Simulation summary

Compound & Symmetry & Method & Result \\
\hline
tetragonal La5SnSi2 (lanthanum tin silicide) & I4/mcm, tetragonal & DFT (r2SCAN) & average Bader volume per La atom 27.9 Å^3; average Bader volume per Sn atom 43.2 Å^3; average Bader volume per Si atom 30.4 Å^3 \\
CoNb2Se6 & C2/m & r²SCAN+rVV10 & Co 3d PDOS per atom integrated over occupied states 7.7; band center ε_3d − E_F of occupied Co states -2.03 eV; Nb 4d PDOS per atom integrated over occupied states 4.0; Se 4p PDOS per atom integrated over occupied states 4.3; band center ε_4p − E_F of occupied Se states -3.07 eV \\